formula & space group & functional & reflectance at 450 nm [%] & reflectance at 550 nm [%] & reflectance at 633 nm [%] & reflectance at 650 nm [%] \\
\hline
Ca2As2Te & I4/mmm & r2SCAN+rVV10 & 24 & 62 & 67 & 67 \\
LaNiAs & P-6m2 & DFT-r2SCAN & 38 & 42 & 45 & 44 \\